DFT results

r2SCAN run on Nb₃AlC₂ (P6₃/mmc) finished: mean atomic volume = 13.4 A^3/atom
PBE run on Li₂YGa (Pmma) finished: mean atomic volume = 21.7 A^3/atom